First-principles data

DFT (PBEsol) run on intermetallic LaY2In (I-4m2) (remark: without LO-TO splitting) finished: highest zone-center phonon frequency = 155 cm-1
DFT (PBEsol) run on ZrCuSn (P-6m2) (remark: without LO-TO splitting) finished: highest zone-center phonon frequency = 224 cm-1
EAM (force field) run on intermetallic Co3PdNi3 (I4mm) (remark: without LO-TO splitting) finished: highest zone-center phonon frequency = 304 cm-1
DFT (PBEsol) run on Hf4AuZnN2 (P-6m2) (remark: without LO-TO splitting) finished: highest zone-center phonon frequency = 538 cm-1